With r2SCAN meta-GGA, we obtain for tetragonal Ta3Ge2 in P4/mbm a resistivity–mean free path product of 15.4 10⁻¹⁶ Ω m², a resistivity times electron mean free path along the axis where the product is smallest of 13.3 10⁻¹⁶ Ω m², a (ρλ)_max (worst axis) of 22.2 10⁻¹⁶ Ω m² and a majority-minus-minority spin polarisation of the current of 0.00 %.
With r2SCAN meta-GGA, we obtain for cubic IrFe in Pm-3m a resistivity–mean free path product of 39.8 10⁻¹⁶ Ω m², a resistivity times electron mean free path along the axis where the product is smallest of 39.8 10⁻¹⁶ Ω m², a (ρλ)_max (worst axis) of 39.8 10⁻¹⁶ Ω m² and a majority-minus-minority spin polarisation of the current of 0.00 %.
With r2SCAN+rVV10, we obtain for tetragonal BiLa2Te3 in P-4m2 a resistivity–mean free path product of 29.6 10⁻¹⁶ Ω m², a resistivity times electron mean free path along the axis where the product is smallest of 19.9 10⁻¹⁶ Ω m² and a majority-minus-minority spin polarisation of the current of 0.00 %.
With DFT (PBEsol), we obtain for trigonal Ge4S5 in P-3m1 a resistivity–mean free path product of 28.0 10⁻¹⁶ Ω m², a resistivity times electron mean free path along the axis where the product is smallest of 22.6 10⁻¹⁶ Ω m², a (ρλ)_max (worst axis) of 52.8 10⁻¹⁶ Ω m² and a majority-minus-minority spin polarisation of the current of 0.00 %.
Calculations on monoclinic Ti2O2N in C2/m with r2SCAN meta-GGA yield a resistivity–mean free path product of 19.1 10⁻¹⁶ Ω m², a resistivity times electron mean free path along the axis where the product is smallest of 15.1 10⁻¹⁶ Ω m², a (ρλ)_max (worst axis) of 38.6 10⁻¹⁶ Ω m² and a majority-minus-minority spin polarisation of the current of 0.00 %.
Calculations on trigonal VO2 in P-3m1 with r2SCAN meta-GGA yield a resistivity–mean free path product of 27.3 10⁻¹⁶ Ω m², a resistivity times electron mean free path along the axis where the product is smallest of 18.7 10⁻¹⁶ Ω m², a (ρλ)_max (worst axis) of 373.5 10⁻¹⁶ Ω m² and a majority-minus-minority spin polarisation of the current of 100 %.
Calculations on rhombohedral Ti3HfAlMg3N8 in R-3m with r2SCAN meta-GGA yield a resistivity–mean free path product of 24.3 10⁻¹⁶ Ω m², a resistivity times electron mean free path along the axis where the product is smallest of 24.1 10⁻¹⁶ Ω m², a (ρλ)_max (worst axis) of 24.8 10⁻¹⁶ Ω m² and a majority-minus-minority spin polarisation of the current of 0.00 %.
Calculations on hexagonal Cd4Os7Pr23 in P6_3mc with r2SCAN meta-GGA yield a resistivity–mean free path product of 71.6 10⁻¹⁶ Ω m², a resistivity times electron mean free path along the axis where the product is smallest of 67.7 10⁻¹⁶ Ω m², a (ρλ)_max (worst axis) of 80.8 10⁻¹⁶ Ω m² and a majority-minus-minority spin polarisation of the current of 0.00 %.
Calculations on hexagonal Tl4Os7Pr23 in P6_3mc with r2SCAN meta-GGA yield a resistivity–mean free path product of 70.6 10⁻¹⁶ Ω m², a resistivity times electron mean free path along the axis where the product is smallest of 55.0 10⁻¹⁶ Ω m², a (ρλ)_max (worst axis) of 82.3 10⁻¹⁶ Ω m² and a majority-minus-minority spin polarisation of the current of 0.00 %.
With r2SCAN meta-GGA, we obtain for D03 NiFe3 a resistivity–mean free path product of 8.5 10⁻¹⁶ Ω m², a resistivity times electron mean free path along the axis where the product is smallest of 8.5 10⁻¹⁶ Ω m², a (ρλ)_max (worst axis) of 8.5 10⁻¹⁶ Ω m² and a majority-minus-minority spin polarisation of the current of 80 %.
Calculations on cubic Ca4SrBa3 in Im-3m with r2SCAN meta-GGA yield a resistivity–mean free path product of 60.8 10⁻¹⁶ Ω m², a resistivity times electron mean free path along the axis where the product is smallest of 60.8 10⁻¹⁶ Ω m², a (ρλ)_max (worst axis) of 60.8 10⁻¹⁶ Ω m² and a root-mean-square Fermi speed ⟨v_F²⟩^(1/2) of 3.36 10⁵ m/s.
Calculations on orthorhombic Ti4CoI3 in Amm2 with r2SCAN meta-GGA yield a resistivity–mean free path product of 83.8 10⁻¹⁶ Ω m², a resistivity times electron mean free path along the axis where the product is smallest of 50.1 10⁻¹⁶ Ω m² and a majority-minus-minority spin polarisation of the current of 52 %.